Calculated properties

Si on the N site next to a Ti substitutional on Si (Si(N)–Ti(Si)) in beta-Si3N4 (charge +3, spin 1, on the N site with 3 Si at a mean 1.74 Å, about Cs symmetry, nucleus: Ti with 6 N at 2.47 to 2.61 Å and 3 Si at 2.71 to 2.80 Å, part of the defect and with the most spin) was studied in PBEsol on HSE06 geometries (remark: transition-metal guests' couplings missed their lab check; the orbital term is left out, and may be large), where its axial ⁴⁷Ti hyperfine coupling b (A∥ = a + 2b) equals -4.73 MHz.

Within optB88-vdW//rev-vdW-DF2, the Ir(C2H4)* → Ir* + C2H4* step on an IrAl(110) surface terminated by both Al and Ir and precovered with 5.9 AlCl per nm² (1.02 nm² cell) (remark: this method puts whole depositions too far uphill; an adsorbed state may be short-lived) is found to have a reaction energy (each species adsorbed separately) of 0.60 eV.

NH2 on Mo(321) with 7.2 preadsorbed Cl atoms per nm² (1.11 nm² cell) was studied in rev-vdW-DF2, where its net Bader charge on the adsorbate equals -0.43 e, its work function change on adsorption equals -0.16 eV and its highest harmonic wavenumber of the adsorbate equals 3401 cm-1.

Within LAK on r2SCAN geometries, a Zn atom (neighbours O at 2.04, 2.05, 2.05 and 2.27 Å; H at 1.92 Å; nearest metal In at 3.13 Å; 1.92 Å from the defect) at interstitial H (charge -1; as H on metal; nearest metals Zn at 1.9 Å, In at 1.9 Å, In at 2.1 Å, In at 3.1 Å and In at 3.2 Å) in In-Ga-Zn oxide (amorphous, 3:1:1 metal atomic ratio) (remark: such values missed their lab check; a learned potential made the glass; usually not the lowest form at this charge; includes a lasting rearrangement of the glass) is found to have a quadrupole coupling C_Q of ⁶⁷Zn of 20.1 MHz and a field-gradient asymmetry η of 0.66.

Within PBEsol + SOC + Landauer transport, the F-decorated Σ7(321)/[-111] STGB in fcc-Ir (substituting for Ir, 3.62 solute atoms per nm²) (remark: the same calculation in r2SCAN missed its lab check on pure metals' clean boundaries; the solute changed the boundary's structure; may not be converged) is found to have a specific resistance added to the clean boundary's of 0.111 fΩ m², a specific resistance of 0.855 fΩ m², a mean electron reflection probability of 62.0 % and a Landauer conductance per area of 0.7256 ×10¹⁵ S/m².

Within HISS, interstitial-type O defect near the boundary of non-crystalline Hf0.5Zr0.5O2 on non-crystalline SiO2 (5.8 Å into the amorphous Hf0.5Zr0.5O2 from interface 2, bonded to 2 O at charge +2, bonded to 1 Hf + 2 Zr at charge -2) (remark: one site in one model; a metastable level in HSE06; its depth differs with its charge; the same calculation in HSE06 missed its lab check) is found to have a transition level above valence band of amorphous Hf0.5Zr0.5O2 (+2/+1) of 1.95 eV, a transition level above valence band of amorphous Hf0.5Zr0.5O2 (+1/0) of 1.35 eV and a transition level above valence band of amorphous Hf0.5Zr0.5O2 (0/-1) of 3.11 eV.

Mo on Ga's site in wurtzite GaN (P63mc) (charge +2, spin 1/2, about Cs symmetry, nucleus: Ga with 4 N at 1.92 to 2.03 Å, 3.27 Å from the atom with the most spin) was studied in DD-PBE0 on HSE06 geometries (remark: the isotropic part lacks core polarization), where its isotropic ⁶⁹Ga hyperfine coupling a equals 3.67 MHz and its axial ⁶⁹Ga hyperfine coupling b (A∥ = a + 2b) equals -0.62 MHz.

Within HSE06-D3(BJ), the band of the rock of CH3 bonded to N (the 3rd highest in wavenumber of 3 such; 2 modes per cell) at the reacting site after the step SiMe3(NMe2) → SiMe3* + NMe2* on bare (100) surface of MgO (1.4 nm² cell) (remark: not checked against measurements; the product may have lower forms) is found to have an infrared intensity (per cell, field normal to the surface) of 0.0 km/mol.

RhCl(CO)₂* → RhCl(CO)* + CO* on Rh(111) precovered with 11.9 Al atoms/nm² (lateral cell area: 1.01 nm²) was studied in harmonic transition-state theory on r2SCAN+rVV10//rev-vdW-DF2 (remark: the same calculation in rev-vdW-DF2 missed its lab check on clean surfaces' barriers; the search may have missed a lower arrangement of the layer; the slab's lower magnetic state isn't used; may be too fast, as any rise to the separated fragments isn't counted), where its log10 of the reaction probability per collision from the gas (300 °C) equals 0.0.

The removal of one surface atom as H2O(g) on HBr-adsorbed a-Al2O3 (9.9 HBr/nm², initially bare surface) (1.11 nm² cell) was studied in rev-vdW-DF2//r2SCAN+rVV10 (remark: not checked against measurements; a rebuilt layer, which a real surface needn't reach; an upper bound; one patch of a glass that a learned potential made), where its removal energy (at the easiest site found, with any ligands taken from the surface) equals 1.52 eV.

Within r2SCAN on HSE06 geometries, a Fe substitutional on Hf (Fe(Hf)) in zircon-type HfSiO4 (charge 0, spin 3, about C1 symmetry, nucleus: O with 1 Si at 1.63 Å, 1 Fe at 2.11 Å and 1 Hf at 2.26 Å, 2.11 Å from the atom with the most spin) (remark: the ground state is unsure; in a test radical the isotropic part was over 25% off the all-electron value) is found to have an isotropic ¹⁷O hyperfine coupling a of -13.9 MHz and an axial ¹⁷O hyperfine coupling b (A∥ = a + 2b) of -1.52 MHz.

Within DFT (r2SCAN), an O atom (bonded to 1 In, 1 Ga and 1 Zn at 1.91 to 2.14 Å) in amorphous In-Ga-Zn oxide (In:Ga:Zn = 2:3:1) (defect-free, quenched sample 7) (remark: such values missed their lab check; a learned potential made the glass) is found to have a quadrupole coupling C_Q of ¹⁷O of 2.98 MHz and a field-gradient asymmetry η of 0.52.

Within ωB97M-V//ωB97X-D3(BJ), Ti(OH)Cl3 + H2O → Ti(OH)2Cl2 + HCl (gas-phase protonolysis) is found to have a Eckart tunneling factor at the highest transition state (100 °C) of 1.6, a Eckart tunneling factor at the highest transition state (200 °C) of 1.3, a Eckart tunneling factor at the highest transition state (300 °C) of 1.2 and a Eckart tunneling factor at the highest transition state (400 °C) of 1.2.

Within DFT (r2SCAN), V_N + H near the Al2O3/GaN(0001) interface (6.2 Å into the GaN from interface 2, the N face, (000-1), of GaN against Al2O3) (remark: one site in one model; not checked against measurements) is found to have a binding energy (positive if bound) relative to interstitial H 5.1 Å into the GaN (Fermi level at the CBM of GaN) of 1.96 eV.

Within HISS, interstitial O near the interface of SiO2 on 4H-SiC(11-20) (1.7 Å into the amorphous SiO2 from interface 1, bonded to 1 O + 1 Si at charge 0, bonded to 2 Si at charge -2) (remark: one site in one model; its rebonding leaves an atom further out short of a bond; its depth differs with its charge; the same calculation in HSE06 missed its lab check) is found to have an effective correlation energy U (charge -1) of 1.56 eV.

SiH2Cl adsorbed on the Si-terminated NbSi2(10-12) surface precovered with 13.7 Si atoms/nm² (1.53 nm² cell) was studied in RPBE//rev-vdW-DF2 (remark: the same calculation in rev-vdW-DF2 missed its lab check on clean surfaces; the surface itself rearranges; the layer has a lower arrangement that the search missed), where its formation energy (against SiH4(g), HCl(g) and H2(g)) equals -1.14 eV and its change in adsorption energy from the clean surface (positive if weaker) equals -0.12 eV.

An O atom (neighbours Ga at 1.88 Å (which has 4 O), Ga at 1.95 Å (3 O), Zn at 2.01 Å (5 O), In at 2.32 Å (5 O); 2.52 Å from the defect) at an O vacancy (charge 0; the missing O was bonded to 2 In, 1 Ga and 1 Zn; nearest metals Zn at 1.5 Å, Ga at 1.7 Å, In at 2.2 Å, In at 2.7 Å and In at 3.2 Å) in In-Ga-Zn oxide (amorphous, 3:2:1 metal atomic ratio) was studied in r2SCAN with half a core hole (remark: such values missed their lab check; a learned potential made the glass), where its shift of the onset of the O K-edge absorption (relative to the same atom without the defect) equals -0.98 eV and its shift of the centroid of the O K-edge absorption (relative to the same atom without the defect) equals -0.42 eV.

Dissolved Li in orthorhombic TiSi2 (Cmcm, no. 63) (rich limits set by the pure elements or spontaneous vacancies, ignoring other compounds) was studied in DFT (r2SCAN) (remark: this method missed its lab check), where its equilibrium activation energy of diffusion by Si vacancies, from its most stable site (Ti-rich) equals 1.12 eV and its equilibrium activation energy of diffusion by Si vacancies, from its most stable site (Si-rich) equals 1.83 eV.

Within DFT (r2SCAN), a Ga atom (bonded to 5 O at 1.79 to 2.13 Å) in glassy Ga2O3 (defect-free, quenched sample 7) (remark: such values missed their lab check; a learned potential made the glass) is found to have a quadrupole coupling C_Q of ⁷¹Ga of -32.7 MHz and a field-gradient asymmetry η of 0.47.

The etch step *AlCl2 + Cl2(g) → *AlCl2-Cl + Cl (on 1 Al and 1 N), where Cl is shared with Al (Cl2 splitting its Cl-Cl bond; once the site has reacted with 2 Cl2) on bare (10-10) facet of AlN (0.93 nm² cell) was studied in r2SCAN+rVV10 (remark: the saddle covers only a later part of the step), where its Bader charge of the reacting Al atom at the transition state equals 2.49 e and its Bader charge of the reacting N atom at the transition state equals -1.61 e.

an added Ni atom in a-Si:H (H content 10 at.%) (charge -1, mean over cells' lowest sites) was studied in DFT (r2SCAN) (remark: a learned potential made the glass), where its net spin moment equals 1 μB.

Within ωB97M-V/C-PCM//B3LYP-D4, the reaction of HF with Ge(SiH3)(OH)2–SiH3 (model compound for SiGe) that cleaves the Ge–Si linkage in aqueous solution (no further explicit waters, etchant at 1 mol/L, direct path with no adduct) (remark: this method missed its lab check; ωB97M-V's barriers for Ge and SiGe are far above those from measured etch rates) is found to have a Gibbs energy barrier at 25 °C (largest rise from the reactants or any minimum reached first) of 178.9 kJ/mol and a log10 of the Eyring rate per bond in s⁻¹ (25 °C, 1 mol/L of etchant) of -18.6.

Within RPBE//rev-vdW-DF2, the reaction Me-amd* → CH3CNCH3* + CH3N* on Al-terminated NiAl(100) (Me-amd: N,N'-dimethylacetamidinate) is found to have an activation barrier from the adsorbed reactant of 0.20 eV.

The band of the bend of CH bonded to two C and Ru (mixed with the C-C stretch of CH bonded to two C and Ru; the highest in wavenumber of 5 such; 2 modes per cell) at the reacting site before the step O-Ru(C5H5)* + H2O → O-Ru(OH)* + CpH (earlier: RuCp2 binds at O-H and loses Cp as CpH) on hydroxylated (101) face of α-cristobalite SiO2 with 4.9 OH nm⁻² present as single silanols (1.6 nm² cell) was studied in rev-vdW-DF2 (remark: not checked against measurements), where its infrared intensity (per cell, field normal to the surface) equals 0.6 km/mol.

Within r2SCAN+rVV10, the reaction Si-C + CH3OH → Si-OCH3 + H-C of one molecule with one Si-C bond in non-crystalline SiBCN with 8 atom % H (represented by Si28B24N54C8H10) (at one 1.9 Å bond picked as typical, with the attacked Si bonded to 2 N and 2 C, and the leaving C to 2 B and 2 Si at angles of 95°, 115° and 130° to the bond) (remark: the glass is a bond-switching model; other bonds change too; this glass's gap and easiest reactions may be those of defects) is found to have a zero-point correction to the energy of the molecule beside the bond before it reacts (relative to the free gas and the empty glass) of 0.09 eV.

A La substitutional on Hf next to a Ta substitutional on Hf (La(Hf)–Ta(Hf)) in polar orthorhombic HfO2 (Pca21, no. 29) (charge -3, spin 1/2, about C1 symmetry, nucleus: O with 1 Ta at 2.00 Å, 1 Hf at 2.04 Å and 1 La at 2.45 Å, 2.0 Å from the atom with the most spin) was studied in PBEsol on HSE06 geometries (remark: the electron may be partly the host's own), where its isotropic ¹⁷O hyperfine coupling a equals 0.77 MHz, its axial ¹⁷O hyperfine coupling b (A∥ = a + 2b) equals -6.26 MHz, its quadrupole coupling eQVzz/h of ¹⁷O equals 1.81 MHz and its net spin on the atom (in its Voronoi cell) equals 0.060 electrons.

Within ωB97M-V/SMD//B3LYP-D4, the second transition state in the aqueous oxidation of the Ga-P bond of Ga(OH)2(H2O)-PH2 (a cluster model of GaP) by HO2⁻ (3 further explicit waters, etchant at 1 mol/L, multistep oxidation; at this point: Ga-P breaks and 2 H transfers) is found to have a Ga-P Wiberg bond order (bond to the leaving group) of 0.49, an intrinsic atomic orbital charge on the central Ga of 1.15 e and an intrinsic atomic orbital charge on the leaving P of 0.77 e.

Within PBEsol on HSE06 geometries, an O vacancy with added F (charge +1; 0.8 Å into the amorphous Al2O3 from the interface at the Ga face (0001) of Al0.25Ga0.75N; nearest its centre are F at 0.0 Å, Al at 1.9 Å and Ga at 2.0 Å) in a stack of Al2O3 on Al0.25Ga0.75N(0001) (remark: atoms' shifts narrowly missed their lab check; one small model of the interface; the glass has partly ordered) is found to have an initial-state Ga 2p binding-energy shift caused by the defect (one atom 3.3 Å from the defect's centre) of 0.37 eV and an initial-state O 1s binding-energy shift caused by the defect (one atom 3.3 Å from the defect's centre) of 0.36 eV.

Within RPBE on r2SCAN geometries, Si diffusion via vacancies in hexagonal MoP (P-6m2, no. 187) (on Mo's site, paired with a vacancy of Mo) (remark: the same calculation in r2SCAN missed its lab check; a structure wasn't relaxed in its final electronic state) is found to have an activation energy of diffusion at a fixed vacancy concentration of 2.83 eV.

Within LAK on r2SCAN geometries, an O atom (bonded to 4 Zn; 3.06 Å from the defect) at an O vacancy holding two H (charge +2; as one H on metal and a hydroxyl; the missing O was bonded to 4 Zn; nearest metals Zn at 1.9 Å, Zn at 1.9 Å, Zn at 2.3 Å, Zn at 2.9 Å and Zn at 3.1 Å) in amorphous Ga-Zn oxide (Ga:Zn = 1:5) (remark: such values missed their lab check; a learned potential made the glass) is found to have a quadrupole coupling C_Q of ¹⁷O of -2.47 MHz.

Within CCSD(T)//ωB97X-D3(BJ), the gas-phase silylation reaction HfI4 + SiHCl3 → Hf(SiCl3)I3 + HI (remark: not checked against measurements; an atom bridges the metal and another atom in the product) is found to have a reaction enthalpy at 298 K of 181.1 kJ/mol.

Within r2SCAN+rVV10, zinc blende Al0.75Sc0.25N with Ca on 4.17% of the cation sites and Si on 4.17% of the cation sites (stress-free, one quasi-random Al32Sc12Si2Ca2N48 cell) is found to have a mean Bader charge of Al of 2.48 e, a mean Bader charge of Sc of 1.85 e, a mean Bader charge of Ca of 1.40 e, a mean Bader charge of Si of 3.12 e and a mean Bader charge of N of -2.31 e.